r2SCAN on r2SCAN+rVV10 geometries predicts that a surface Hf atom (bonded to 6 O, and to Cl of the adsorbate; 1.1 Å below the adsorbate-free surface's top heavy atom) beside intact adsorbed TiCl4 on pristine (001) facet of m-HfO$_2$ (coverage 0.95 × 10¹⁴ cm⁻²) (remark: the surface is metastable, as it has a lower form; at best metastable, as a reacted form is lower) has a ground-state q$_{Bader}$(Hf) of 2.62 e and a final-state Bader charge of Hf, including the core-hole charge of 2.74 e.